{"compound": "wurtzite GaN", "space_group": "P6_3mc", "system": "complex of a magnesium substitutional on gallium and a manganese substitutional on gallium (Mg_Ga–Mn_Ga), charge 0, spin 3/2, about Cs symmetry, nucleus: Ga with 4 N at 1.94 to 1.98 Å, 3.18 Å from the atom with the most spin, mean of 2 alike", "method": "HSE", "remark": "the isotropic part lacks core polarization", "isotropic hf interaction constant a of ⁶⁹Ga [MHz]": 29.9, "dipolar hyperfine coupling T(⁶⁹Ga) (A∥ = A_iso + 2T) [MHz]": 1.78}